DFT results

Compound; Symmetry; System; Functional; Electron effective mass [m_0]
vacancy-ordered double perovskite K2SnCl6; #225; -; r2SCAN; 0.49
C-type Lu2Si2O7; -; -; PBEsol; 0.46
Ge2SiN4; Cc; -3% uniaxial strain along [010]; r²SCAN+D3(BJ)-ATM; 0.32
Hf3TiO8; #121; -; GLLB-SC; 3.81